Simulation summary

Task: estimate the r²SCAN with HSE06 band edges result for a Sr atom occupying an In lattice site (Sr_In) in cubic In2O3 (site 8a, first shell 6 × O at 2.18 Å on average, in the dopant's best-case growth limit, with Sr at -5.3 eV and In at -2.98 eV versus their elemental reference phases) (remark: not checked against measurements).
Answer: ΔEf(q = +2) with the Fermi energy at the VBM 1.87 eV, ΔEf(q = -1) with the Fermi energy at the VBM 3.62 eV and defect formation energy with EF halfway between the VBM and CBM 2.32 eV

Task: estimate the scalar-relativistic PBE0 result for the Cl + K system (two neutral atoms in free space) (b = 0 trajectory on the lowest electronic state found, as a function of relative translational energy) (remark: not checked against measurements).
Answer: closest-approach distance at 1 eV 1.846 Å, closest-approach distance at 3 eV 1.761 Å, closest-approach distance at 10 eV 1.568 Å, closest-approach distance at 30 eV 1.277 Å, closest-approach distance at 100 eV 0.967 Å and closest-approach distance at 300 eV 0.710 Å

Q: What does RPA@PBEsol//r²SCAN+rVV10 give for the reaction 1/2 Br2(g) → Br(surface) on initially bare Si0.5Ge0.5(100), with buckled dimers (p(2×2)), after adsorbing 1.6 Br per nm² (1.23 nm² cell) (remark: r2SCAN+rVV10 missed its lab check on metals; one random arrangement of the alloy)?
A: The avg. reaction energy, zero to current coverage is -2.09 eV.

Task: estimate the r2SCAN result for polar orthorhombic (Pca21) HfO2 with Sc on 3.12% of the cation sites and Nb on 3.12% of the cation sites (stress-free, one quasi-random Hf30ScNbO64 cell, lowest unconstrained path found for polarization reversal in 32 formula units) (remark: not checked against measurements).
Answer: energy barrier to polarisation reversal, ΔEb 61.9 meV per formula unit